| crystal | space group | functional | formation energy [eV/atom] |
|---|---|---|---|
| Cs2SnHgI6 | R-3 | PET-OMAD-S (machine-learned potential) | -1.01 |